Simulation summary

amorphous InGaZnO4 with an O vacancy, average over 5 sites, each O site surrounded by 3 In + 1 Ga
functional: hybrid DFT (HSE06)
remark: a learned potential made the glass; not checked against measurements
lowest single-hop barrier (charge +2, the vacancy moves): 0.43 eV